Computed values

1. B20 ruthenium monosilicide, selenium-on-ruthenium substitution (Se<sub>Ru</sub>), 1 out of 16: MS1 net spin magnetization integrated over the cell 2 μB, maximum spin magnetic moment on a single atom 0.209 μB
2. KLa2TaO6 (C2/m), Cl substituting for O (site 1 of 4), 1 in 24: PBEsol net spin magnetization integrated over the cell 1 μB, maximum spin magnetic moment on a single atom 0.054 μB
3. monoclinic vanadium tin tantalum selenide VSn<sub>2</sub>TaSe<sub>8</sub> (P2/m), bismuth-on-selenium substitution (Bi<sub>Se</sub>) (next to 1 Sn and 2 Ta), 1 out of 16: HSE06+D3(BJ) net spin magnetization integrated over the cell 3.667 μB, maximum spin magnetic moment on a single atom 1.797 μB
4. orthorhombic rubidium silver hafnium sulfide Rb<sub>2</sub>Ag<sub>2</sub>HfS<sub>4</sub> (C222), antimony-on-hafnium substitution (Sb<sub>Hf</sub>), 1 out of 4: r2SCAN net spin magnetization integrated over the cell 1 μB, maximum spin magnetic moment on a single atom 0.161 μB